Formula & Symmetry & Functional & Mean electron effective mass [electron masses] \\
\hline
AgIn$_3$P$_2$Se$_2$ & #115 & r²SCAN & 0.06 \\